Within PBE0-D3(BJ)/SMD//B3LYP-D4, the aqueous cleavage of the Si-O bond of Si(OH)2-O in the ring Si(OH)2O(Si(OH)2O)3 (a cluster model of SiO2) by water (3 further explicit waters, in pure water, an alternative to the lowest path found, associative path) (remark: this method missed its lab check) is found to have a Gibbs free energy barrier at 25 °C (largest rise from the reactants or any preceding minimum) of 86.8 kJ mol⁻¹.
the aqueous cleavage of the Hf-O bond of Hf(OH)3-OZr(OH)3 (a cluster model of doped or mixed HfO2) by OH⁻ (3 further explicit waters, etchant at 1 mol/L, hydrolysis) was studied in PBE0-D3(BJ)/SMD//B3LYP-D4 (remark: this method missed its lab check; the metal has fewer neighbors than in many solids, so may react far more easily than its film; the metal may hold too few waters; ωB97M-V's barriers on metals are below measured ones; forms with a further bridge, which can be much lower, were left out), where its Gibbs free energy barrier at 25 °C (largest rise from the reactants or any preceding minimum) equals 44.6 kJ mol⁻¹ and its log10 of the Eyring rate constant per bond (s⁻¹) at 25 °C and 1 M etchant equals 5.0.
One Cl2 molecule in OSG network (SiCOH) of composition Si32C16O48H32 whose bridging units are 25% CH2 was studied in transition-state theory on r2SCAN+rVV10 (remark: not checked against measurements; the glass is a bond-switching model; may hold only below about 10^4 Pa; for the intact gas, which may also react with the glass; may be too low, as a cell with no path isn't counted; uncertain by an order of magnitude or more; a real film may be far more permeable; in some cells one of the path's saddles is unconfirmed, so the barrier may be too low), where its log10 of the permeability coefficient in mol/(m·s·Pa) at infinite dilution and 25 °C, median over 2 simulation cells equals -56.0.
Within r2SCAN, Au_W in a-W2C (mean over sites) (remark: a learned potential made the glass) is found to have a Bader effective charge of Au, positive for electron loss of -0.58 e, a V_Bader(Au) of 18.2 Å³, an atomic magnetic moment of Au of 0.0 μ_B and a shortest interatomic distance from Au of 2.34 angstrom.
Within CCSD(T)//ωB97X-D3(BJ), the gas-phase dissociative ionization e⁻ + SnHMe2 → SnHMe + CH3⁺ + 2 e⁻ (remark: not checked against measurements) is found to have a reaction threshold energy from thermochemistry at 0 K of 11.49 eV.
Within r2SCAN, a single layer of SnS-type SnTe (at +2% strain along the armchair axis with the other axis held, in a form with the cell's two metals shifted opposite ways, on the polar form's lattice) (remark: not checked against measurements) is found to have a total energy with respect to the polar structure of 67.42 meV per 4-atom cell.
The reaction O-H* + O-Hf(NEtMe)3* → (O)2Hf(NEtMe)2* + HNEtMe (later ligand exchange; following O-H* + Hf(NEtMe)4 → O-Hf(NEtMe)3* + HNEtMe; the grafted Hf is bonded to one O and one OH of the surface) on hexagonal La2O3(0001) hydroxylated to 10.0 OH/nm² (1.20 nm² cell) was studied in r2SCAN+rVV10 (remark: this method missed its lab check on barriers), where its activation barrier equals 0.24 eV, its reverse reaction barrier relative to the adsorbed product state equals 0.77 eV and its max(Ej − Ei) over all states i and later states j of the reaction path, including the desorbed state equals 0.86 eV.
gaseous Mo(O)Et (name: ethyloxomolybdenum) was studied in binary-encounter-Bethe (BEB) theory on Hartree-Fock orbitals with an ωB97M-V threshold (remark: not checked against measurements; Hartree-Fock's electronic state may differ from DFT's), where its maximum total electron-impact ionization cross section equals 11.6 Å² and its electron kinetic energy at the ionisation cross-section peak (E_peak) equals 77 eV.
Within r2SCAN, a peroxide defect formed by hole self-trapping (charge state +2) in amorphous In-Ga-Zn-O (In:Ga:Zn = 4:2:3) (on atoms within a few Å of an O site at the top of the valence band, originally bonded to In at 2.10 Å, In at 2.11 Å, In at 2.17 Å, Zn at 2.34 Å) (remark: a learned potential made the glass; not checked against measurements, and a related check on crystals missed; one site in one model; the holes would rather be in the valence band) is found to have a (2+/0) thermodynamic transition level below the conduction band edge of 1.36 eV and a (2+/0) thermodynamic transition level above the valence band edge of -0.10 eV.
Within LAK on r2SCAN geometries, an H atom (neighbours Zn at 1.62 Å (which has 3 O), In at 2.13 Å (5 O), In at 2.23 Å (5 O); nearest O at 2.49 and 2.62 Å) at an O vacancy holding one H (charge +1; as H on metal; the missing O was bonded to 3 In and 1 Zn; nearest metals Zn at 1.8 Å, In at 2.1 Å, In at 2.3 Å, In at 2.6 Å and In at 3.4 Å) in a-InZnO (In:Zn = 2:1) (remark: such values missed their lab check, which had only other elements; a learned potential made the glass) is found to have a C_Q (e²qQ/h) of ²H of 0.059 MHz and an EFG tensor asymmetry of 0.47.
Within r2SCAN ΔSCF on r2SCAN+rVV10 geometries, a Ta atom (in Cl3Ta; bonded to 3 Cl, and to 4 Mo of the surface) of reacted TaCl5 (split into Cl3Ta (on Mo) and 2 × Cl (on Mo)) on bare Mo(110) slab (coverage 0.89 per nm²) (remark: its lab check passed, but had no case like this; its calibration, in a metal, may not carry over; other products may be lower; less sure for a transition metal in a compound) is found to have a Ta 4f7/2 core-electron binding energy (CEBE) from EF on a scale anchored to one measured line of 23.61 eV.
Within HSE06 on r2SCAN+rVV10 geometries, layered hexagonal ZnO with buckling suppressed by constraint (clamped to the wurtzite phase's (0001) plane at -2% biaxial strain) (remark: this method missed its lab check) is found to have a calculated band-gap energy of 2.9 eV.
H interstitial near the o-Hf0.5Zr0.5O2(100)/a-SiO2 interface (4.1 Å into the orthorhombic Hf0.5Zr0.5O2 from interface 1, bonded to 1 O at charge +1, bonded to 1 Hf + 1 Zr at charge -1) was studied in r2SCAN (remark: one site in one model; the H stays a proton, with its electrons on the stack's own atoms; the same calculation in HSE06 missed its lab check), where its effective correlation energy U_eff at charge state 0 equals -2.53 eV.
Within r2SCAN-D4//ωB97X-D3(BJ), the InCl2 + F channel of gas-phase InFCl2 dissociation (remark: not checked against measurements) is found to have a dissociation energy at 0 K of 4.41 eV.
Within transition-state theory on optB88-vdW//r2SCAN+rVV10, the reaction [C2H3O2]* + Ru(EtCp)(dmpd) → dmpd* + [C2H3O2]Ru(EtCp)* (Ru(EtCp)(dmpd) = (2,4-dimethylpentadienyl)(ethylcyclopentadienyl)ruthenium) at a full inhibitor layer of acetic acid (bound by AcOH → C2H3O2* + ½ H2; 5.6 per nm²) on bare TiN(100) slab (1.78 nm² cell, gas at 10 Pa) (remark: not checked against measurements; from a constrained structure, not a true saddle; its electronic state is in doubt; with estimated vibrations) is found to have an Arrhenius activation energy of the surface reaction starting from the adsorbed state at 250 °C of 5.60 eV and a log10 of the rate constant from the adsorbed state in s⁻¹ at 250 °C of -40.4.
Migration of the Sn interstitial in ZrN (space group Fm-3m) was studied in RPBE on r2SCAN geometries (remark: not checked against measurements), where its migration barrier in all three dimensions equals 2.75 eV, its formation energy of the highest transition state for Sn migration, referenced to bulk Sn equals 14.57 eV, its energy of the true interstitial relative to the lowest-energy configuration, in which it occupies a host site equals 2.40 eV and its interstitial migration energy Em along a path that never takes a substitutional site equals 0.36 eV.